According to WC, the cesium potassium chromium telluride Cs₂KCr₃Te₆ (space group C2/m) (remark: doubtful: it includes the strain energy of another functional's geometry) has a mixing energy relative to CsCrTe₂ and KCrTe₂ in the R-3m structure of 6.742 meV/atom.